DFT-LDA gives monoclinic SnPb2Se4 [Cm, no. 8] (remark: doubtful: it includes the strain energy of another functional's geometry) a mixing enthalpy with respect to R-3m Sn3Se4 and R-3m Pb3Se4 of 17.99 meV/atom.